First-principles data

With rev-vdW-DF2, we obtain for a neutral Y vacancy (next to 2 Pd and 2 Se) in Y7Pd2Se2 (space group Imm2) (33-atom cell, from the pure elements) (remark: doubtful: it includes the strain energy of another functional's geometry) an E_f of 2.59 eV.